Computed values

1. monoclinic tin iridium sulfide (SnIr₂S₅) (space group P2/m), (001) surface plane, S termination above Sn, from the bulk band edges: r2SCAN+rVV10 CBM depth below vacuum 5.17 eV
2. m-hafnia, Au substituting for Hf: DD-RSH-CAM emission bandwidth at room temperature for hole capture by a center of charge -2 0.76 eV
3. ZrSi2O6 (space group C2/c), interstitial O: r2SCAN with HSE06 band edges transition level ε(+/0) measured from the VBM 1.55 eV, transition level ε(+/0) measured down from the CBM 5.23 eV, transition level ε(0/−) measured from the VBM 3.25 eV, transition level ε(0/−) measured down from the CBM 3.53 eV, transition level ε(−/2−) measured from the VBM 3.75 eV, transition level ε(−/2−) measured down from the CBM 3.03 eV
4. scheelite-type potassium pertechnetate (space group I4₁/a), Sr substituting for K: r2SCAN with HSE06 band edges (remark: further charges may be stable; Its formation energy is below zero at every Fermi level, so either the crystal takes up this defect in bulk, or a competing phase that would limit it isn't listed) emission bandwidth at room temperature for hole capture by a center of charge 0 0.64 eV
5. orthorhombic niobium ruthenium phosphide (NbRuP) (space group Pnma): r2SCAN closest Ru–P contact distance 2.35 Å, closest Nb–P contact distance 2.63 Å
6. tetragonal lanthanum manganese nickel germanide (LaMnNiGe₂) (space group I4̄m2), (001) surface plane, half a layer of La termination above Ge: r2SCAN out-of-plane displacement of outer lanthanum atoms (positive away from the slab centre) -0.39 Å
7. tetragonal Ba-Ir-Zn-Ga compound BaIrZnGa₂ (001) (space group P4/mmm), half a layer of BaZn termination above IrGa₂: r2SCAN specific surface energy 0.92 J/m^2
8. tetragonal cadmium beryllium sulfide (Cd₃BeS₄) (space group I4̄2m), vacancy on the Be sublattice: r2SCAN with HSE06 band edges (remark: further charges may be stable) number of unpaired electrons in the +2 charge state 0.00, number of unpaired electrons in the 0 charge state 0.00, number of unpaired electrons in the -1 charge state 1, number of unpaired electrons in the -2 charge state 0.00
9. tetragonal Ba-La-Ga compound BaLaGa (space group P4/nmm): r2SCAN+rVV10 closest La–Ga contact distance 3.18 Å, closest Ba–La contact distance 3.48 Å
10. rhombohedral I₄Re₆Se₇ (space group R3c): r2SCAN+rVV10 with HSE06 band edges (remark: only lower bounds) p-type Fermi-level pinning energy relative to the valence band maximum 0.19 eV, n-type Fermi-level limit below the conduction band edge 1.28 eV
11. KBi2CuS4 (space group Cmc21), Sn on Bi's site, site 4a at 0 0.35 0.21: HSE06 transition level ε(+/−) measured from the VBM 0.64 eV, transition level ε(+/−) measured down from the CBM 0.86 eV
12. BaAgScTe2Se (space group Cmcm), Se vacancy: r2SCAN+rVV10 with HSE06 band edges (remark: further charges may be stable; By its imaginary polar vibration the perfect crystal would distort at 0 K, and these numbers are for the undistorted form) number of unpaired electrons in the +2 charge state 0.00, number of unpaired electrons in the +1 charge state 1, number of unpaired electrons in the 0 charge state 0.00
13. triclinic Ca₄GeN₄ (010) (space group P1̄), Ca termination above Ca and N, from the bulk band edges: HSE06 (remark: The ionisation energy lies outside the usual range, so it may be wrong) CBM depth below vacuum -0.63 eV
14. MgCoBO4 (space group Pnma), F on O's site, site 8d at 0.15 0.54 0.28: r2SCAN with HSE06 band edges transition level ε(+/0) measured from the VBM 2.90 eV, transition level ε(+/0) measured down from the CBM 1.50 eV
15. tetragonal zirconium titanium oxide (Zr₃TiO₈) (space group I4̄2m), (101) surface plane, O termination above Zr, from the bulk band edges: HSE06 E_vac − E_VBM 7.34 eV
16. rutile titanium dioxide (space group P4₂/mnm), Ga substituting for Ti next to Ga substituting for Ti: r2SCAN (remark: sensitive to the host's soft mode; Ga_Ti–Ga_Ti can rearrange into a lower defect) transition level ε(0/2−) measured from the VBM -0.44 eV
17. tungstenite (tungsten disulfide) (space group P6₃/mmc), Nb substituting for W next to the H interstitial: HSE06 (remark: shallow levels aren't counted) energetically favoured charge state throughout the gap 0 e
18. rhombohedral sodium metathioborate (space group R3̄c), H interstitial, in the growth regime where the defect forms most readily: r2SCAN with HSE06 band edges ΔH_f (E_F = E_VBM + E_g/2) 1.25 eV
19. orthorhombic scandium hafnium nitride (Sc₄HfN₅) (space group Immm), neutral vacancy on the Hf sublattice, Hf-rich limit: r2SCAN formation energy without structural relaxation 7.49 eV, change in total magnetic moment 0.0 Bohr magnetons
20. hexagonal terbium iron antimonide (Tb₆FeSb₂) (space group P6̄2m), (0001) surface plane, Tb₃Fe termination above Tb₃Sb₂ and, on the other side, Tb₃Sb₂ termination above Tb₃Fe: r2SCAN+rVV10 mean specific surface energy 1.32 J/m^2, mean direction-averaged surface stress (tensile positive) 1.3 N/m
21. triclinic O₈SeTe₃ (001) (space group P1̄), O termination above Se: r2SCAN+rVV10 out-of-plane displacement of outer oxygen atoms (positive away from the slab centre) -0.04 Å
22. hexagonal Al₇C₃N₃ (space group P6₃mc), neutral vacancy on the C sublattice, Wyckoff 2a, (x, y, z) = (0, 0, 0.06), C-rich chemical potentials: r2SCAN formation energy without structural relaxation 1.81 eV
23. Ag2BeSnSe4 (space group I-42m), Sn on Be's site: r2SCAN+rVV10 with HSE06 band edges (remark: further charges may be stable) transition level ε(2+/0) measured from the VBM 0.57 eV, transition level ε(2+/0) measured down from the CBM 0.16 eV
24. Cu2TiTe3 (space group C2/m), Ti on Cu's site, site 4i at 0.05 0 0.15: r2SCAN with HSE06 band edges number of unpaired electrons in the +1 charge state 2
25. Ba3SiI2 (space group Fddd), (010) surface, ending in Ba over BaSiI2: r2SCAN+rVV10 specific surface energy 0.37 J/m^2
26. PtSnTe (space group P213), (110) surface, ending in 2 Te over Pt2SnTe and, on the other side, ending in Pt2SnTe over 2 Sn: r2SCAN mean specific surface energy 1.03 J/m^2, mean direction-averaged surface stress (tensile positive) 0.0 N/m
27. hexagonal iron carbide (Fe₇C₃) (space group P6₃mc), (101̄1) surface plane, 3 Fe termination above Fe₂C₂ and, on the other side, C termination above Fe: r2SCAN mean specific surface energy 2.15 J/m^2, mean direction-averaged surface stress (tensile positive) 1.5 N/m
28. orthorhombic CoFeO₅P (100) (space group Pnma), O termination above Fe: r2SCAN+U specific surface energy 1.39 J/m^2
29. monoclinic Sr-Ca-Ir compound SrCa₆Ir (space group C2/c), Ca and Sr on each other's sites, charge: 0: r2SCAN total energy change on exchanging the positions of two nearby atoms 0.07 eV
30. orthorhombic tungsten molybdenum selenide (WMoSe₄) (space group Cmm2), Se-on-Mo antisite: r2SCAN+rVV10 with HSE06 band edges (remark: further charges may be stable) transition level ε(0/−) measured from the VBM 0.72 eV, transition level ε(0/−) measured down from the CBM 0.78 eV, transition level ε(−/2−) measured from the VBM 1.26 eV, transition level ε(−/2−) measured down from the CBM 0.23 eV
31. rhombohedral Sb₃ScTe₆ (space group R3̄m), Sc interstitial: r2SCAN+rVV10 with HSE06 band edges (remark: further charges may be stable) number of unpaired electrons in the +3 charge state 0.00, number of unpaired electrons in the +2 charge state 1, number of unpaired electrons in the +1 charge state 0.00
32. rock-salt zirconium nitride (space group Fm3̄m), diffusion of the O(N)-V(N) complex: r2SCAN ΔE_m for 3D migration 3.55 eV, highest transition-state energy among solute hops 2.17 eV